We ran r²SCAN on the recoil ejection of Cl from the surface of 2×1-reconstructed Si0.5Ge0.5(100) with one H on each dimer atom, modified by H-to-Cl replacement at 0.8 per nm² (PKA: outermost Cl with 1 Cl–Si bond to the surface, direction: outward normal, cell: 1.22 nm², temperature: 0 K) and found that its length of its Cl-Si bond to the surface (before the kick) is 2.08 Å and its Bader charge of the kicked Cl (before the kick) is -0.76 e.
When Al(N(CH3)2)2(Me-amd) adsorbed on Al/Cu-terminated η2-CuAl(001) (axes b < c < a) (Me-amd: N,N'-dimethylacetamidinate) is calculated with rev-vdW-DF2, the shortest bond from adsorbate Al to surface Cu is 2.32 Å, the shortest bond from adsorbate Al to surface Al is 2.72 Å, the shortest bond from adsorbate N to surface Al is 2.01 Å, the longest Al-N bond length within the adsorbate is 1.98 Å, the longest C-N bond length within the adsorbate is 1.48 Å and the C-C bond length within the adsorbate is 1.51 Å.
When a Ge-on-P substitution (Ge_P) in InP (indium(III) phosphide) (charge 0, spin 1/2, about C1 symmetry, nucleus: In with 3 P at 2.54 to 2.57 Å and 1 Ge at 2.70 Å, 2.7 Å from the atom with the most spin) is calculated with HSE06 (remark: sensitive to the k-mesh), the net spin on the atom (in its Voronoi cell) is 0.113 electrons, the net s spin on the atom (in its PAW sphere) is 0.007 electrons, the net p spin on the atom (in its PAW sphere) is 0.115 electrons and the net d spin on the atom (in its PAW sphere) is 0.019 electrons.
We ran r2SCAN+rVV10 on a Cl atom (in Cl2HSi; bonded to Si; Cl-Si 2.03 Å) of reacted SiHCl3 (split into Cl2HSi (on O) and Cl (on Zn)) on fluorinated hexagonal (wurtzite) ZnO(10-10) with a surface F density of 11.9 nm⁻² (coverage = 0.75/nm2) (remark: the surface is metastable, as it has a lower form; other products may be lower) and found that its height above the adsorbate-free surface's top heavy atom is 0.7 Å.
We ran r²SCAN on an O atom (bonded to 1 In, 2 Ga and 1 Zn; 2.47 Å from the defect) at interstitial H (charge +1; as a hydroxyl; nearest metals Zn at 2.4 Å, Ga at 2.4 Å, In at 2.4 Å, Zn at 2.6 Å and In at 2.7 Å) in amorphous multicomponent oxide with In, Ga and Zn cations in a mole ratio of 2:1:3 (remark: such values missed their lab check; a learned potential made the glass; includes a lasting rearrangement of the glass) and found that its quadrupole coupling C_Q of ¹⁷O is -3.43 MHz and its field-gradient asymmetry η is 0.63.
When the elementary step CCCCC* → CCC* + C2* over Al/Cu-terminated CuAl2(101) (θ phase) is calculated with harmonic transition-state theory on r2SCAN+rVV10//rev-vdW-DF2 (remark: the same calculation in rev-vdW-DF2 missed its lab check on barriers; the surface itself rearranges), the log10 of the forward rate constant in s⁻¹ (200 °C) is -3.6, the log10 of the forward rate constant in s⁻¹ (300 °C) is -0.7, the log10 of the forward rate constant in s⁻¹ (400 °C) is 1.4 and the log10 of the backward rate constant in s⁻¹ (300 °C, per site at unit coverages) is 1.6.
When a B–H defect pair (B_C–H_i) in 4H-silicon carbide (at the k site of C, total magnetic moment 1 μ_B for q = -1 and 0 μ_B for q = -2) is calculated with DD-r2SCAN (remark: one charge is never the lowest (negative U); the pair isn't bound at some charges; one vibration describes it poorly; such values missed their lab check), the Huang Rhys factor (charge -1, from the geometry of charge -2) is 10, the effective phonon energy (charge -1, along the -1/-2 configuration coordinate) is 89 meV, the effective phonon energy (charge -2, along the -1/-2 configuration coordinate) is 104 meV and the emission width at 0 K (hole capture at charge -2) is 0.47 eV.
We ran r2SCAN with a full core hole on an O atom (neighbours In at 2.14 Å (which has 6 O), In at 2.21 Å (5 O), In at 2.27 Å (5 O), In at 2.36 Å (5 O); 1.92 Å from the defect) at an O vacancy (charge +2; the missing O was bonded to 2 In and 1 Zn; nearest metals In at 1.9 Å, Zn at 2.0 Å, In at 2.2 Å, In at 3.0 Å and In at 3.2 Å) in a-In-Zn-O (cation ratio In:Zn = 5:1) (broadened by 1 eV, energy scale aligned to the experimental peak of ZnO) (remark: not checked against measurements; a learned potential made the glass; the structure isn't a minimum in HSE06) and found that its peak cross-section of the O K-edge absorption (1st of 2 peaks) is 1.47 Mb and its peak cross-section of the O K-edge absorption (2nd of 2 peaks) is 0.68 Mb.
When Ge on S's site in zinc-blende ZnS (F-43m) is calculated with HSE06 (remark: the host's gap may be too narrow), the transition level above valence band (+1/0) is 1.31 eV, the transition level below conduction band (+1/0) is 2.07 eV, the transition level above valence band (0/-1) is 2.02 eV, the transition level below conduction band (0/-1) is 1.36 eV, the transition level above valence band (-1/-2) is 2.72 eV and the transition level below conduction band (-1/-2) is 0.65 eV.
We ran HISS on a Mg-on-Sc substitution (Mg_Sc) in bixbyite scandium(III) oxide (6-coordinate Sc site, mean Sc–O bond length 2.12 Å, spin-only moments 1 μB (charge 0) and 0 μB (charge -1), charge 0 in a higher-lying local minimum) (remark: the same atoms are lower as another defect; such values missed their lab check) and found that its vertical emission energy if radiative (electron capture at charge 0) is 3.89 eV and its vertical photoionization energy (hole release from charge 0) is 2.77 eV.
We ran r2SCAN molecular dynamics on one impact of a neutral 35 eV Ar atom on pristine Ru(0001) (normal incidence, impact parameters 0.77 Å to top-layer Ru and 1.30 Å to Ru at depth 2.0 Å, slab at 0 K, depth measured from the topmost host atom, positive inward) (remark: one trajectory, not a mean) and found that its kinetic energy of the slab (at 129.3 fs) is 5.20 eV.
When a Si dangling bond (backed by three Si, a centre of the Pb family) with added O near the interface of SiO2 on biaxially strained Si0.75Ge0.25(110) (in-plane lattice constant of Si) (0.8 Å from interface 2 on the Si0.75Ge0.25 side) is calculated with HSE06 (remark: one site in one model; the passivant also bonds to other atoms; the defect moves or rebonds away from this site), the net spin moment (charge state +1) is 0.00 μB, the length of the O atom's shortest bond, to Si (charge state +1) is 1.591 Å and the intrinsic atomic orbital (IAO) charge of the O atom (charge state +1) is -0.86 e.
When an O atom (bonded to 3 Ta of the surface) of reacted acetic acid (split into C2H3O (on Ta), O (on Ta) and H (on Ta)) on bare θ-TaN(0001), ending in Ta (coverage = 1.12/nm2) is calculated with r2SCAN+rVV10 (remark: the surface is metastable, as it has a lower form; other products may be lower), the shortest bond length O-Ta (to the surface) is 2.04 Å, the longest bond length O-Ta (to the surface) is 2.09 Å and the height above the adsorbate-free surface's top heavy atom is 1.2 Å.
When a La–Y defect pair (La_Zr–Y_Zr) in ZrSiO4 (zirconium orthosilicate) (#141) (charge 0, spin 1, about C1 symmetry, nucleus: O with 1 Si at 1.65 Å and 2 Zr at 2.18 to 2.30 Å, 2.27 Å from the atom with the most spin) is calculated with HSE06 (remark: the defect's images may have set the spin's place), the net p spin on the atom (in its PAW sphere) is 0.264 electrons.
When the etch step *OH + *OH → *O + H2O(g) (H2O forming from OH and a neighbouring OH; once the site has reacted with 2 HCl) on clean amorphous Al2O3 surface (initial bond lengths at the reacting O: O–H 0.97, O–Al 1.85, 1.88 and 2.40 Å, cleaved bond 0.97 Å, 1.11 nm² supercell) is calculated with transition-state theory on RPBE//r2SCAN+rVV10 (remark: not checked against measurements; one patch of a glass that a learned potential made; the initial surface may have a lower form; the products lie above the transition state), the log10 of the rate constant of crossing the barrier in s⁻¹ (25 °C) is -8.1, the log10 of the rate constant of crossing the barrier in s⁻¹ (250 °C) is 1.1 and the log10 of the rate constant of crossing the barrier in s⁻¹ (600 °C) is 6.0.
When the aqueous cleavage of the Ga-P bond of Ga(OH)2(H2O)-PH2 (a cluster model of GaP) by water (2 further explicit waters, in pure water, hydrolysis) is calculated with DLPNO-CCSD(T)/CBS//B3LYP-D4 plus ωB97M-V/SMD solvation (remark: this method missed its lab check; includes the metal's uptake of water; the metal may hold too few waters), the Gibbs energy of the intermediate relative to the separated reactants (with the bond whole and no new group other than water on the metal, 25 °C) is 20.8 kJ/mol.